| Compound | Symmetry | Theory | Remark | Formation energy referenced to the Ima2 phases of Ca2Al2O5 and Sr2Al2O5 [meV per atom] |
|---|---|---|---|---|
| Sr3CaAl4O10 | P1 | PBEsol | doubtful: the cell and its end members may not have kept one structure | 3.143 |